interstitial O near the interface of amorphous HfO2 on amorphous InGaZnO4, 6.9 Å into the amorphous InGaZnO4 from interface 2, bonded to 1 In + 1 O + 1 Zn at charge 0, bonded to 1 Ga + 3 Zn at charge -2
functional: HISS
remark: one site in one model; shallow levels aren't counted; includes a wider rearrangement of the stack; the defect moves or rebonds away from this site; its depth differs with its charge
lowest-formation-energy charge state with the Fermi level at the valence band edge of amorphous InGaZnO4: 0.00 e
stable charge state at the CBM of amorphous InGaZnO4: -2 e

interstitial Ga near a-SiO2 on a-InGaZnO4, model 2, 0.9 Å into amorphous InGaZnO4 from interface 2, bonded to 5 O at charge +3 and to 3 O + 1 Si at charge +1
functional: TASK
remark: one site in one model; shallow levels aren't counted; includes a wider rearrangement of the stack
lowest-formation-energy charge state with the Fermi level at the valence band edge of amorphous InGaZnO4: 3 e
stable charge state at the CBM of amorphous InGaZnO4: 1 e

V_O–N complex near the a-Al2O3/a-InGaZnO4 interface, at a depth of 1.2 Å in amorphous Al2O3 from interface 1
functional: r2SCAN
remark: one site in one model; shallow levels aren't counted; the passivant doesn't stay bonded at the defect; includes a wider rearrangement of the stack; a more oxidized form may be more stable
lowest-formation-energy charge state with the Fermi level at the valence band edge of amorphous InGaZnO4: 5 e